Computed values

* GaAsO4 (I-4): PET-OMAD-S (machine-learned potential) elastic constant C44 22.80 GPa, Poisson's ratio ν_H in the Hill approximation 0.216, polycrystalline longitudinal sound velocity 3.625 km/s, transverse sound velocity v_t of the polycrystalline aggregate 2.181 km/s, Debye temperature derived from elastic moduli 282.8 K
* Mg1 Te5 Zn4 (I-4, #82): MACE-MPA-0 (machine-learned potential) elastic constant C44 25.46 GPa, maximum zone-centre vibrational frequency of the computational cell 236.2 cm^-1, Poisson's ratio ν_H in the Hill approximation 0.318, polycrystalline longitudinal sound velocity 3.680 km/s, transverse sound velocity v_t of the polycrystalline aggregate 1.901 km/s, Debye temperature derived from elastic moduli 202.2 K
* C1 Ge1 Si10 (P3m1, #156): MACE-MPA-0 (machine-learned potential) elastic constant C44 40.14 GPa, Poisson's ratio ν_H in the Hill approximation 0.266, empirical-model Hv 6.686 GPa, polycrystalline longitudinal sound velocity 7.236 km/s, transverse sound velocity v_t of the polycrystalline aggregate 4.086 km/s, Debye temperature derived from elastic moduli 506.4 K
* Cs2 Na1 O9 Ta3 (P-3m1, #164): MACE-MPA-0+D3(BJ) (machine-learned potential) elastic constant C44 118.3 GPa, Poisson's ratio ν_H in the Hill approximation 0.241, polycrystalline longitudinal sound velocity 6.405 km/s, transverse sound velocity v_t of the polycrystalline aggregate 3.740 km/s, Debye temperature derived from elastic moduli 518.3 K
* Mo3GeSi2 (P4/mmm): PET-MAD-S 1.6 (machine-learned potential) elastic constant C44 119.3 GPa, Poisson's ratio ν_H in the Hill approximation 0.354, polycrystalline longitudinal sound velocity 5.881 km/s, transverse sound velocity v_t of the polycrystalline aggregate 2.796 km/s, Debye temperature derived from elastic moduli 386.9 K
* S1 Si1 Zr1 (P4/nmm, #129): GGA-PBEsol elastic constant C44 90.29 GPa, Poisson's ratio ν_H in the Hill approximation 0.230, polycrystalline longitudinal sound velocity 7.184 km/s, transverse sound velocity v_t of the polycrystalline aggregate 4.255 km/s, Debye temperature derived from elastic moduli 549.9 K
* Cd1 Hg4 S5 (I-4, #82): Stillinger-Weber (force field) elastic constant C44 32.54 GPa, Poisson's ratio ν_H in the Hill approximation 0.321, polycrystalline longitudinal sound velocity 3.808 km/s, transverse sound velocity v_t of the polycrystalline aggregate 1.955 km/s, Debye temperature derived from elastic moduli 222.7 K
* Ag1 Cd1 Cu1 Pb1 Se4 (I-4, #82): PET-OMat-S (machine-learned potential) elastic constant C44 19.95 GPa, Poisson's ratio ν_H in the Hill approximation 0.361, polycrystalline longitudinal sound velocity 3.265 km/s, transverse sound velocity v_t of the polycrystalline aggregate 1.524 km/s, Debye temperature derived from elastic moduli 168.5 K
* Ga1 In1 Se3 (P63/mmc, #194): MACE-MPA-0 (machine-learned potential) elastic constant C44 19.32 GPa, Poisson's ratio ν_H in the Hill approximation 0.411
* Al4 As1 Sb3 (R3m, #160): MACE-MPA-0 (machine-learned potential) elastic constant C44 23.06 GPa, Poisson's ratio ν_H in the Hill approximation 0.299, empirical-model Hv 3.910 GPa, polycrystalline longitudinal sound velocity 4.731 km/s, transverse sound velocity v_t of the polycrystalline aggregate 2.532 km/s, Debye temperature derived from elastic moduli 276.7 K
* As2 Ge1 Mg1 (I-42d, #122): PET-OMAD-S (machine-learned potential) elastic constant C44 32.48 GPa, Poisson's ratio ν_H in the Hill approximation 0.305, polycrystalline longitudinal sound velocity 4.593 km/s, transverse sound velocity v_t of the polycrystalline aggregate 2.431 km/s, Debye temperature derived from elastic moduli 278.0 K
* Cu2 Ge1 Sr1 (R-3m, #166): MACE-MPA-0 (machine-learned potential) elastic constant C44 12.45 GPa, Poisson's ratio ν_H in the Hill approximation 0.255, polycrystalline longitudinal sound velocity 3.756 km/s, transverse sound velocity v_t of the polycrystalline aggregate 2.154 km/s, Debye temperature derived from elastic moduli 257.9 K